Relaxed structures from a DFT study of AlCl3 adsorbed on Al-terminated θ-CuAl2(001) precovered with 2.2 acac per nm²

They can include metastable forms and reference structures, such as a clean host or a free molecule. Learned potentials proposed many of the starting structures, and made any amorphous part.

A slab (Al81C20Cl3Cu30H28O8), relaxed in rev-vdW-DF2 with the first 60 atoms held:
170
Lattice="13.5152 0 0 0 13.5152 0 0 0 27.5" pbc="T T F"
Al 2.275 0.068 6
Al 5.474 0.428 6
Al 13.447 2.275 6
Al 3.131 2.635 6
Al 7.681 2.771 6
Al 10.88 3.131 6
Al 5.338 4.978 6
Al 8.537 5.338 6
Al 13.087 5.474 6
Al 2.771 5.834 6
Al 10.744 7.681 6
Al 0.428 8.041 6
Al 4.978 8.177 6
Al 8.177 8.537 6
Al 2.635 10.384 6
Al 5.834 10.744 6
Al 10.384 10.88 6
Al 0.068 11.24 6
Al 8.041 13.087 6
Al 11.24 13.447 6
Cu 0 0 7.218
Cu 9.461 1.352 7.218
Cu 5.406 2.703 7.218
Cu 1.352 4.055 7.218
Cu 10.812 5.406 7.218
Cu 6.758 6.758 7.218
Cu 2.703 8.109 7.218
Cu 12.164 9.461 7.218
Cu 8.109 10.812 7.218
Cu 4.055 12.164 7.218
Al 3.987 0.924 8.435
Al 7.186 1.284 8.435
Al 11.736 1.419 8.435
Al 1.419 1.779 8.435
Al 9.393 3.627 8.435
Al 12.591 3.987 8.435
Al 3.627 4.122 8.435
Al 6.826 4.482 8.435
Al 1.284 6.33 8.435
Al 4.482 6.69 8.435
Al 9.033 6.826 8.435
Al 12.232 7.186 8.435
Al 6.69 9.033 8.435
Al 9.889 9.393 8.435
Al 0.924 9.529 8.435
Al 4.122 9.889 8.435
Al 12.096 11.736 8.435
Al 1.779 12.096 8.435
Al 6.33 12.232 8.435
Al 9.529 12.591 8.435
Cu 0 0 9.653
Cu 9.461 1.352 9.653
Cu 5.406 2.703 9.653
Cu 1.352 4.055 9.653
Cu 10.812 5.406 9.653
Cu 6.758 6.758 9.653
Cu 2.703 8.109 9.653
Cu 12.164 9.461 9.653
Cu 8.109 10.812 9.653
Cu 4.055 12.164 9.653
Al 7.694 2.871 10.706
Al 5.007 8.207 10.721
Al 13.412 2.261 10.811
Al 3.153 2.606 10.824
Al 13.106 5.47 10.785
Al 0.443 7.981 10.773
Al 2.61 10.393 10.835
Al 5.856 10.725 10.774
Al 0.062 11.232 10.847
Al 7.927 13.153 10.774
Al 11.234 13.402 10.798
Al 2.294 13.51 10.836
Al 10.866 3.139 10.878
Al 5.334 5.007 10.899
Al 8.579 5.388 10.918
Al 2.739 5.84 10.93
Al 10.725 7.663 10.876
Al 8.198 8.527 10.913
Al 10.394 10.818 10.933
Al 5.356 0.492 11.018
Cu 9.46 1.423 12.022
Cu 12.233 9.381 12.047
Cu 1.398 4.023 12.15
Cu 10.857 5.349 12.143
Cu 2.673 8.127 12.139
Cu 4.097 12.09 12.098
Cu 0.019 13.442 12.127
Cu 5.427 2.774 12.152
Cu 6.805 6.749 12.164
Cu 8.143 10.821 12.236
Al 1.628 1.653 12.897
Al 12.652 3.886 13.031
Al 4.535 6.818 13.037
Al 0.953 9.601 13.044
Al 4.375 9.792 12.985
Al 9.576 12.7 12.97
Al 7.337 1.593 13.112
Al 12.41 7.108 13.067
Al 6.34 12.262 13.095
Al 11.695 1.079 13.195
Al 3.641 3.941 13.309
Al 6.992 4.464 13.26
Al 9.156 6.747 13.33
Al 9.983 9.357 13.269
Al 9.519 3.568 13.443
Al 1.352 6.256 13.433
Al 6.845 8.954 13.383
Al 12.138 11.475 13.367
Al 2.145 12.457 13.501
Al 4 1.197 14.146
O 6.79 0.197 14.21
O 12.022 2.563 14.237
O 3.883 5.556 14.223
O 1.226 11.015 14.264
O 10.717 0.002 14.431
O 10.873 10.357 14.635
O 3.609 2.963 14.929
C 13.408 11.386 14.95
C 10.794 3.012 15.029
C 2.651 5.88 15.031
O 3.094 13.103 15.036
C 5.666 0.557 15.182
H 0.413 13.496 15.248
H 3.234 7.968 15.292
H 11.656 4.989 15.372
C 10.178 0.562 15.596
C 11.66 9.809 15.625
H 6.698 2.419 15.669
Cl 6.438 5.033 15.7
Al 8.135 6.519 15.688
C 10.23 1.89 15.83
H 10.723 7.9 15.848
Cl 7.056 8.595 15.776
C 12.937 10.235 15.759
H 3.008 10.458 15.77
C 3.99 12.37 15.786
C 0.105 12.607 15.826
C 5.269 12.804 15.845
C 2.698 3.434 15.874
C 11.293 4.117 15.944
C 2.278 4.717 15.88
C 2.974 7.088 15.904
H 8.767 12.504 15.981
C 6.282 1.531 16.171
H 1.728 1.566 16.313
H 12.664 12.859 16.309
H 2.09 7.355 16.504
C 11.007 8.772 16.464
C 3.483 11.152 16.48
H 5.985 12.268 16.482
C 9.577 13.051 16.498
H 12.12 3.748 16.581
H 10.486 4.474 16.599
H 3.813 6.872 16.588
H 0.034 9.834 16.578
H 0.85 12.434 16.622
H 7.092 1.054 16.75
H 1.547 4.967 16.655
H 9.764 2.215 16.766
C 2.24 2.39 16.839
H 10.329 12.299 16.79
H 5.521 1.896 16.877
H 10.076 9.153 16.914
H 4.309 10.639 16.99
H 2.713 11.416 17.223
H 11.674 8.423 17.263
H 3.099 1.947 17.372
H 9.166 13.512 17.405
H 1.551 2.813 17.58
Cl 8.889 6.342 17.709

A slab (Al81C20Cl3Cu30H28O8), relaxed in rev-vdW-DF2 with the first 60 atoms held:
170
Lattice="13.5152 0 0 0 13.5152 0 0 0 27.5" pbc="T T F"
Al 2.275 0.068 6
Al 5.474 0.428 6
Al 13.447 2.275 6
Al 3.131 2.635 6
Al 7.681 2.771 6
Al 10.88 3.131 6
Al 5.338 4.978 6
Al 8.537 5.338 6
Al 13.087 5.474 6
Al 2.771 5.834 6
Al 10.744 7.681 6
Al 0.428 8.041 6
Al 4.978 8.177 6
Al 8.177 8.537 6
Al 2.635 10.384 6
Al 5.834 10.744 6
Al 10.384 10.88 6
Al 0.068 11.24 6
Al 8.041 13.087 6
Al 11.24 13.447 6
Cu 0 0 7.218
Cu 9.461 1.352 7.218
Cu 5.406 2.703 7.218
Cu 1.352 4.055 7.218
Cu 10.812 5.406 7.218
Cu 6.758 6.758 7.218
Cu 2.703 8.109 7.218
Cu 12.164 9.461 7.218
Cu 8.109 10.812 7.218
Cu 4.055 12.164 7.218
Al 3.987 0.924 8.435
Al 7.186 1.284 8.435
Al 11.736 1.419 8.435
Al 1.419 1.779 8.435
Al 9.393 3.627 8.435
Al 12.591 3.987 8.435
Al 3.627 4.122 8.435
Al 6.826 4.482 8.435
Al 1.284 6.33 8.435
Al 4.482 6.69 8.435
Al 9.033 6.826 8.435
Al 12.232 7.186 8.435
Al 6.69 9.033 8.435
Al 9.889 9.393 8.435
Al 0.924 9.529 8.435
Al 4.122 9.889 8.435
Al 12.096 11.736 8.435
Al 1.779 12.096 8.435
Al 6.33 12.232 8.435
Al 9.529 12.591 8.435
Cu 0 0 9.653
Cu 9.461 1.352 9.653
Cu 5.406 2.703 9.653
Cu 1.352 4.055 9.653
Cu 10.812 5.406 9.653
Cu 6.758 6.758 9.653
Cu 2.703 8.109 9.653
Cu 12.164 9.461 9.653
Cu 8.109 10.812 9.653
Cu 4.055 12.164 9.653
Al 7.695 2.87 10.707
Al 5.007 8.208 10.721
Al 13.411 2.261 10.81
Al 3.153 2.605 10.824
Al 13.106 5.471 10.783
Al 0.443 7.982 10.771
Al 2.608 10.393 10.835
Al 5.856 10.726 10.774
Al 0.06 11.232 10.849
Al 7.932 13.15 10.78
Al 11.234 13.403 10.802
Al 2.293 13.51 10.836
Al 10.865 3.139 10.879
Al 5.333 5.006 10.898
Al 8.579 5.388 10.917
Al 2.738 5.84 10.929
Al 10.723 7.663 10.875
Al 8.196 8.528 10.913
Al 10.394 10.818 10.933
Al 5.358 0.491 11.017
Cu 9.461 1.421 12.025
Cu 12.23 9.38 12.045
Cu 1.398 4.023 12.149
Cu 10.857 5.351 12.141
Cu 2.674 8.127 12.139
Cu 4.095 12.091 12.098
Cu 0.016 13.442 12.13
Cu 5.427 2.773 12.152
Cu 6.803 6.749 12.164
Cu 8.143 10.822 12.238
Al 1.625 1.653 12.897
Al 12.651 3.885 13.028
Al 4.534 6.815 13.035
Al 0.949 9.596 13.045
Al 4.376 9.792 12.985
Al 9.583 12.697 12.981
Al 7.335 1.59 13.112
Al 12.412 7.106 13.062
Al 6.338 12.261 13.098
Al 11.693 1.075 13.207
Al 3.64 3.938 13.309
Al 6.991 4.463 13.258
Al 9.152 6.744 13.329
Al 9.981 9.354 13.272
Al 9.519 3.573 13.442
Al 1.353 6.257 13.433
Al 6.845 8.954 13.383
Al 12.131 11.47 13.369
Al 2.139 12.455 13.498
Al 3.994 1.194 14.144
O 6.786 0.196 14.212
O 12.021 2.567 14.238
O 3.882 5.553 14.222
O 1.224 11.011 14.262
O 10.708 0.016 14.45
O 10.871 10.336 14.648
O 3.604 2.961 14.929
C 13.405 11.371 14.95
C 10.797 3.028 15.028
C 2.652 5.878 15.031
O 3.087 13.1 15.035
C 5.659 0.555 15.182
H 3.241 7.964 15.293
H 0.399 13.482 15.262
H 11.674 5 15.357
C 10.165 0.586 15.608
C 11.668 9.78 15.623
H 6.686 2.42 15.669
Cl 6.436 5.031 15.7
Al 8.133 6.516 15.688
C 10.225 1.915 15.835
H 10.739 7.865 15.833
Cl 7.056 8.594 15.778
C 12.945 10.209 15.75
H 3.005 10.454 15.77
C 3.984 12.368 15.786
C 0.096 12.587 15.835
C 5.262 12.803 15.846
C 2.692 3.431 15.873
C 11.305 4.135 15.936
C 2.275 4.716 15.879
C 2.979 7.084 15.905
H 8.736 12.546 15.995
C 6.27 1.533 16.171
H 1.71 1.568 16.304
H 12.654 12.83 16.32
H 2.097 7.354 16.507
C 11.029 8.729 16.457
C 3.478 11.15 16.48
H 5.978 12.269 16.484
C 9.552 13.084 16.512
H 12.128 3.765 16.575
H 10.5 4.504 16.588
H 3.819 6.865 16.588
H 0.052 9.801 16.558
H 0.843 12.412 16.628
H 1.543 4.966 16.652
H 7.078 1.058 16.754
H 9.757 2.25 16.767
C 2.226 2.388 16.833
H 10.295 12.323 16.805
H 5.505 1.898 16.873
H 10.105 9.101 16.926
H 4.304 10.638 16.991
H 11.709 8.371 17.241
H 2.707 11.412 17.222
H 9.146 0.035 17.418
H 3.081 1.937 17.366
H 1.538 2.812 17.575
Cl 8.883 6.335 17.711

A slab (Al81C20Cl3Cu30H28O8), relaxed in rev-vdW-DF2 with the first 60 atoms held:
170
Lattice="13.5152 0 0 0 13.5152 0 0 0 27.5" pbc="T T F"
Al 2.275 0.068 6
Al 5.474 0.428 6
Al 13.447 2.275 6
Al 3.131 2.635 6
Al 7.681 2.771 6
Al 10.88 3.131 6
Al 5.338 4.978 6
Al 8.537 5.338 6
Al 13.087 5.474 6
Al 2.771 5.834 6
Al 10.744 7.681 6
Al 0.428 8.041 6
Al 4.978 8.177 6
Al 8.177 8.537 6
Al 2.635 10.384 6
Al 5.834 10.744 6
Al 10.384 10.88 6
Al 0.068 11.24 6
Al 8.041 13.087 6
Al 11.24 13.447 6
Cu 0 0 7.218
Cu 9.461 1.352 7.218
Cu 5.406 2.703 7.218
Cu 1.352 4.055 7.218
Cu 10.812 5.406 7.218
Cu 6.758 6.758 7.218
Cu 2.703 8.109 7.218
Cu 12.164 9.461 7.218
Cu 8.109 10.812 7.218
Cu 4.055 12.164 7.218
Al 3.987 0.924 8.435
Al 7.186 1.284 8.435
Al 11.736 1.419 8.435
Al 1.419 1.779 8.435
Al 9.393 3.627 8.435
Al 12.591 3.987 8.435
Al 3.627 4.122 8.435
Al 6.826 4.482 8.435
Al 1.284 6.33 8.435
Al 4.482 6.69 8.435
Al 9.033 6.826 8.435
Al 12.232 7.186 8.435
Al 6.69 9.033 8.435
Al 9.889 9.393 8.435
Al 0.924 9.529 8.435
Al 4.122 9.889 8.435
Al 12.096 11.736 8.435
Al 1.779 12.096 8.435
Al 6.33 12.232 8.435
Al 9.529 12.591 8.435
Cu 0 0 9.653
Cu 9.461 1.352 9.653
Cu 5.406 2.703 9.653
Cu 1.352 4.055 9.653
Cu 10.812 5.406 9.653
Cu 6.758 6.758 9.653
Cu 2.703 8.109 9.653
Cu 12.164 9.461 9.653
Cu 8.109 10.812 9.653
Cu 4.055 12.164 9.653
Al 8.51 5.237 10.677
Al 11.213 13.424 10.733
Al 2.271 0.133 10.777
Al 10.921 3.095 10.834
Al 13.074 5.472 10.826
Al 2.804 5.836 10.764
Al 0.39 8.04 10.822
Al 8.231 8.504 10.818
Al 2.63 10.401 10.764
Al 5.826 10.722 10.785
Al 10.38 10.908 10.757
Al 0.082 11.241 10.792
Al 5.469 0.419 10.921
Al 13.477 2.273 10.924
Al 7.605 2.719 10.914
Al 5.324 5.002 10.894
Al 10.851 7.643 10.948
Al 4.954 8.2 10.899
Al 8.027 13.036 10.918
Al 3.135 2.711 10.955
Cu 13.473 0.041 12.107
Cu 9.382 1.326 12.139
Cu 1.288 4.034 12.145
Cu 10.859 5.377 12.095
Cu 6.719 6.876 12.147
Cu 2.653 8.152 12.089
Cu 12.181 9.502 12.06
Cu 8.126 10.707 12.115
Cu 3.994 12.156 12.123
Cu 5.339 2.733 12.393
Al 1.206 6.359 12.927
Al 9.225 3.727 12.964
Al 9.03 6.673 12.988
Al 11.954 11.778 13.015
Al 3.655 0.901 13.103
Al 11.592 1.27 13.071
Al 10.002 9.472 13.08
Al 1.589 12.067 13.052
Al 7.161 1.135 13.238
Al 3.527 4.506 13.19
Al 6.797 4.696 13.248
Al 12.55 4.123 13.296
Al 6.122 11.746 13.257
Al 9.466 12.562 13.341
Al 4.472 7 13.404
Al 0.669 9.254 13.393
Al 3.249 10.092 13.399
Al 1.227 1.851 13.501
Al 6.959 8.915 13.504
Al 12.345 6.921 14.042
O 9.618 8.009 14.163
O 5.823 10.19 14.228
O 12.167 2.553 14.275
O 6.916 13.046 14.277
O 7.193 2.059 14.867
O 12.626 5.151 14.87
C 4.567 9.759 14.885
Al 5.394 2.667 15.018
O 13.342 8.497 14.957
C 8.231 12.778 14.991
C 13.394 2.211 15.1
C 10.729 7.581 15.126
C 4.699 8.24 15.215
H 12.834 0.103 15.286
O 7.059 8.205 15.283
Cl 3.284 3.768 15.416
H 7.978 10.624 15.366
H 9.695 5.696 15.499
Cl 6.296 4.757 15.604
C 8.624 0.429 15.813
C 8.149 1.683 15.813
H 3.83 7.942 15.825
C 12.484 9.189 15.781
H 13.507 11.072 15.814
C 13.067 0.972 15.924
C 13.387 4.652 15.922
C 5.948 7.941 15.868
C 11.192 8.791 15.859
C 8.106 11.569 15.906
H 4.32 11.674 15.891
C 0.198 3.346 16.001
C 10.069 6.575 16.057
C 4.388 10.602 16.142
H 8.976 3.637 16.166
H 0.983 6.43 16.364
H 9.428 0.217 16.523
H 0.423 0.703 16.541
C 13.091 10.332 16.521
H 9.034 11.485 16.493
Cl 4.884 1.233 16.583
H 12.207 1.159 16.595
H 9.218 7.033 16.589
H 10.516 9.306 16.554
H 7.265 11.694 16.61
C 8.623 2.759 16.731
H 3.454 10.32 16.652
H 0.83 3.069 16.848
H 10.792 6.201 16.797
C 0.337 5.697 16.882
H 5.225 10.478 16.853
H 0.415 9.984 17.145
H 12.348 10.83 17.159
H 9.449 2.381 17.348
H 13.005 6.263 17.307
C 6.013 7.417 17.267
H 7.817 3.104 17.398
H 5.16 6.763 17.49
H 6.957 6.895 17.464
H 0.908 5.248 17.703
H 5.947 8.29 17.942

A slab (Al81C20Cl3Cu30H28O8), relaxed in rev-vdW-DF2 with the first 60 atoms held:
170
Lattice="13.5152 0 0 0 13.5152 0 0 0 27.5" pbc="T T F"
Al 2.275 0.068 6
Al 5.474 0.428 6
Al 13.447 2.275 6
Al 3.131 2.635 6
Al 7.681 2.771 6
Al 10.88 3.131 6
Al 5.338 4.978 6
Al 8.537 5.338 6
Al 13.087 5.474 6
Al 2.771 5.834 6
Al 10.744 7.681 6
Al 0.428 8.041 6
Al 4.978 8.177 6
Al 8.177 8.537 6
Al 2.635 10.384 6
Al 5.834 10.744 6
Al 10.384 10.88 6
Al 0.068 11.24 6
Al 8.041 13.087 6
Al 11.24 13.447 6
Cu 0 0 7.218
Cu 9.461 1.352 7.218
Cu 5.406 2.703 7.218
Cu 1.352 4.055 7.218
Cu 10.812 5.406 7.218
Cu 6.758 6.758 7.218
Cu 2.703 8.109 7.218
Cu 12.164 9.461 7.218
Cu 8.109 10.812 7.218
Cu 4.055 12.164 7.218
Al 3.987 0.924 8.435
Al 7.186 1.284 8.435
Al 11.736 1.419 8.435
Al 1.419 1.779 8.435
Al 9.393 3.627 8.435
Al 12.591 3.987 8.435
Al 3.627 4.122 8.435
Al 6.826 4.482 8.435
Al 1.284 6.33 8.435
Al 4.482 6.69 8.435
Al 9.033 6.826 8.435
Al 12.232 7.186 8.435
Al 6.69 9.033 8.435
Al 9.889 9.393 8.435
Al 0.924 9.529 8.435
Al 4.122 9.889 8.435
Al 12.096 11.736 8.435
Al 1.779 12.096 8.435
Al 6.33 12.232 8.435
Al 9.529 12.591 8.435
Cu 0 0 9.653
Cu 9.461 1.352 9.653
Cu 5.406 2.703 9.653
Cu 1.352 4.055 9.653
Cu 10.812 5.406 9.653
Cu 6.758 6.758 9.653
Cu 2.703 8.109 9.653
Cu 12.164 9.461 9.653
Cu 8.109 10.812 9.653
Cu 4.055 12.164 9.653
Al 2.299 0.123 10.77
Al 13.403 2.263 10.773
Al 3.139 2.68 10.831
Al 10.851 3.145 10.811
Al 13.129 5.479 10.828
Al 0.436 8.018 10.78
Al 5.012 8.223 10.754
Al 8.235 8.512 10.756
Al 2.58 10.396 10.799
Al 0.002 11.242 10.829
Al 8.021 13.111 10.767
Al 11.197 13.418 10.838
Al 5.484 0.414 10.887
Al 7.649 2.813 10.884
Al 5.384 4.93 10.932
Al 8.553 5.338 10.859
Al 2.842 5.823 10.907
Al 10.763 7.659 10.899
Al 5.894 10.808 10.906
Al 10.389 10.86 10.985
Cu 9.389 1.447 12.105
Cu 5.35 2.655 12.084
Cu 10.851 5.392 12.146
Cu 6.703 6.699 12.055
Cu 2.742 8.108 12.114
Cu 13.447 13.492 12.12
Cu 1.435 4.071 12.152
Cu 12.143 9.424 12.158
Cu 8.144 10.872 12.194
Cu 4.105 12.171 12.152
Al 1.512 1.674 12.969
Al 12.656 3.715 13.008
Al 4.271 9.892 13.004
Al 1.814 12.03 13.016
Al 12.514 7.094 13.07
Al 6.862 8.952 13.108
Al 0.943 9.447 13.105
Al 7.165 1.353 13.239
Al 9.763 9.098 13.201
Al 4.048 0.85 13.303
Al 11.541 1.074 13.309
Al 1.526 6.291 13.342
Al 8.811 6.558 13.301
Al 4.696 7.257 13.342
Al 9.288 12.8 13.27
Al 10.038 3.435 13.483
Al 12.69 11.509 13.498
Al 6.38 12.275 13.461
Al 3.543 3.622 13.573
Al 6.537 4.399 13.623
O 4.842 4.738 14.386
O 8.073 5.182 14.432
O 10.745 13.177 14.422
O 6.938 2.725 14.56
O 10.177 10.178 14.623
C 4.36 6.039 14.939
O 4.452 0.524 15.064
C 9.148 4.346 15.13
H 13.16 0.572 15.178
O 2.607 3.606 15.194
H 10.569 6.019 15.161
O 6.153 11.682 15.201
C 11.818 12.349 15.181
C 2.873 5.962 15.273
C 2.22 4.774 15.638
C 7.48 2.651 15.844
C 10.066 5.32 15.848
H 2.521 6.864 15.79
C 10.193 10.537 15.843
H 1.986 0.942 15.927
H 0.167 4.241 15.917
C 12.664 13.399 15.886
H 6.234 6.417 15.987
C 8.539 3.425 16.114
C 5.309 11.411 16.145
C 3.859 13.47 16.067
C 5.16 6.31 16.208
H 5.986 9.379 16.234
C 11.171 11.491 16.245
H 6.787 0.686 16.353
H 10.86 4.767 16.375
C 0.968 4.771 16.462
Cl 12.145 8.107 16.477
H 8.223 10.492 16.538
H 13.461 12.919 16.471
H 12.036 0.486 16.568
H 9.505 5.912 16.594
H 9.025 8.905 16.58
C 4.235 12.215 16.553
C 2.738 0.708 16.703
H 0.629 5.782 16.723
H 4.813 7.237 16.687
C 6.806 1.706 16.775
C 9.171 9.978 16.774
Cl 1.068 10.556 16.781
H 5.758 2.002 16.939
H 5.034 5.48 16.929
C 5.556 10.137 16.905
H 3.102 1.688 17.052
H 8.977 3.381 17.115
Al 12.515 10.113 17.203
H 10.88 12.036 17.161
H 1.157 4.202 17.387
H 4.631 9.757 17.357
H 3.645 11.828 17.383
H 2.272 0.156 17.527
H 7.329 1.685 17.74
H 6.276 10.317 17.722
H 9.423 10.149 17.828
Cl 12.048 10.307 19.281

A slab (Al80C20Cu30H28O8), relaxed in rev-vdW-DF2 with the first 60 atoms held:
166
Lattice="13.5152 0 0 0 13.5152 0 0 0 27.5" pbc="T T F"
Al 2.275 0.068 6
Al 5.474 0.428 6
Al 13.447 2.275 6
Al 3.131 2.635 6
Al 7.681 2.771 6
Al 10.88 3.131 6
Al 5.338 4.978 6
Al 8.537 5.338 6
Al 13.087 5.474 6
Al 2.771 5.834 6
Al 10.744 7.681 6
Al 0.428 8.041 6
Al 4.978 8.177 6
Al 8.177 8.537 6
Al 2.635 10.384 6
Al 5.834 10.744 6
Al 10.384 10.88 6
Al 0.068 11.24 6
Al 8.041 13.087 6
Al 11.24 13.447 6
Cu 0 0 7.218
Cu 9.461 1.352 7.218
Cu 5.406 2.703 7.218
Cu 1.352 4.055 7.218
Cu 10.812 5.406 7.218
Cu 6.758 6.758 7.218
Cu 2.703 8.109 7.218
Cu 12.164 9.461 7.218
Cu 8.109 10.812 7.218
Cu 4.055 12.164 7.218
Al 3.987 0.924 8.435
Al 7.186 1.284 8.435
Al 11.736 1.419 8.435
Al 1.419 1.779 8.435
Al 9.393 3.627 8.435
Al 12.591 3.987 8.435
Al 3.627 4.122 8.435
Al 6.826 4.482 8.435
Al 1.284 6.33 8.435
Al 4.482 6.69 8.435
Al 9.033 6.826 8.435
Al 12.232 7.186 8.435
Al 6.69 9.033 8.435
Al 9.889 9.393 8.435
Al 0.924 9.529 8.435
Al 4.122 9.889 8.435
Al 12.096 11.736 8.435
Al 1.779 12.096 8.435
Al 6.33 12.232 8.435
Al 9.529 12.591 8.435
Cu 0 0 9.653
Cu 9.461 1.352 9.653
Cu 5.406 2.703 9.653
Cu 1.352 4.055 9.653
Cu 10.812 5.406 9.653
Cu 6.758 6.758 9.653
Cu 2.703 8.109 9.653
Cu 12.164 9.461 9.653
Cu 8.109 10.812 9.653
Cu 4.055 12.164 9.653
Al 7.693 2.854 10.703
Al 5.009 8.208 10.741
Al 2.295 0.009 10.833
Al 13.4 2.278 10.814
Al 3.151 2.604 10.822
Al 8.577 5.367 10.843
Al 13.114 5.482 10.765
Al 0.441 7.999 10.767
Al 8.211 8.542 10.806
Al 2.6 10.392 10.836
Al 5.859 10.734 10.791
Al 0.078 11.236 10.833
Al 7.976 13.137 10.826
Al 11.241 13.423 10.815
Al 10.87 3.148 10.895
Al 5.298 4.999 10.854
Al 2.737 5.84 10.93
Al 10.748 7.679 10.852
Al 10.407 10.851 10.904
Al 5.371 0.471 10.99
Cu 9.475 1.409 12.041
Cu 5.406 2.743 12.126
Cu 6.788 6.736 12.13
Cu 12.192 9.4 12.068
Cu 4.063 12.101 12.111
Cu 0.02 13.475 12.132
Cu 1.405 4.037 12.151
Cu 10.839 5.394 12.152
Cu 2.688 8.12 12.153
Cu 8.164 10.88 12.208
Al 1.602 1.677 12.892
Al 12.653 3.943 13.034
Al 7.064 4.41 13.025
Al 4.542 6.764 13.028
Al 12.478 7.106 13.027
Al 4.323 9.813 13.013
Al 9.689 12.664 13.04
Al 7.305 1.51 13.06
Al 9.11 7.017 13.064
Al 0.923 9.549 13.056
Al 6.316 12.265 13.084
Al 11.701 1.146 13.244
Al 6.823 9.004 13.164
Al 12.23 11.593 13.224
Al 3.663 3.932 13.315
Al 9.531 3.567 13.414
Al 9.989 9.523 13.39
Al 1.407 6.244 13.451
Al 2.062 12.435 13.492
Al 3.949 1.171 14.088
O 6.742 0.181 14.233
O 12.025 2.655 14.283
O 3.969 5.523 14.285
O 1.158 10.974 14.264
O 10.715 0.126 14.512
O 3.573 2.933 14.917
C 13.297 11.271 14.94
C 10.773 3.115 15.035
O 10.65 10.082 14.985
O 3.022 13.108 15.019
C 2.708 5.861 15.055
C 5.599 0.585 15.166
H 11.612 5.112 15.309
H 3.298 7.946 15.325
H 0.277 13.367 15.36
H 6.515 2.532 15.568
C 10.156 0.692 15.651
C 11.652 9.533 15.702
C 12.914 10.037 15.676
H 2.952 10.494 15.822
C 3.916 12.415 15.806
C 10.209 2.021 15.872
C 2.673 3.408 15.864
C 11.209 4.28 15.91
C 2.297 4.706 15.896
C 3.02 7.068 15.931
H 10.834 7.561 15.874
C 13.48 12.447 15.884
C 5.188 12.866 15.884
H 8.681 12.696 16.015
C 6.184 1.627 16.109
H 1.593 1.587 16.232
H 0.146 9.584 16.342
H 12.511 12.658 16.359
H 10.344 4.673 16.468
H 2.127 7.342 16.516
C 11.264 8.342 16.526
C 3.409 11.209 16.524
H 5.896 12.353 16.548
C 9.515 13.195 16.542
H 11.981 3.965 16.637
H 3.844 6.847 16.634
H 7.046 1.223 16.668
H 1.566 4.966 16.667
H 0.695 12.234 16.684
H 5.421 1.949 16.832
C 2.154 2.357 16.79
H 9.738 2.365 16.798
H 10.23 12.402 16.817
H 12.122 7.924 17.069
H 4.231 10.716 17.059
H 10.477 8.618 17.247
H 2.625 11.483 17.247
H 2.983 1.839 17.302
H 9.123 0.145 17.456
H 1.49 2.791 17.547
